formula; space group; method; remark; highest zone-center phonon [cm-1]
Cs2CuAuCl6; #139; PBEsol; without LO-TO splitting; 374